CrAl3, (0001)-oriented film, about 9 Å thick / PBEsol+SOC / work function: 4.43 eV
C40 niobium disilicide(0001) surface (#180), 13.1 Å film / DFT-LDA / work function: 4.29 eV; vs experiment: NbSi2 (P6222): work function = 4.18 eV (298 K)